| crystal | symmetry | theory | result |
|---|---|---|---|
| KZnSb | P-6m2, #187 | r2SCAN+rVV10 | density 4.07 g/cm³; energy above competing phases 13 meV/atom; cohesive energy 2.29 eV/atom |
| cesium hexachlorocerate(IV) | Fm-3m, #225 | r2SCAN+rVV10 | density 3.55 g/cm³; energy above competing phases 8 meV/atom; cohesive energy 3.95 eV/atom |
| Li2PdC3 | P-3m1, #164 | DFT-r2SCAN | density 3.38 g/cm³; cohesive energy 5.05 eV/atom; states at Fermi level 0.247 per eV per atom |
| MgAs2O6 | P-31m, #162 | DFT-r2SCAN | density 5.00 g/cm³; energy above competing phases -49 meV/atom; cohesive energy 4.49 eV/atom |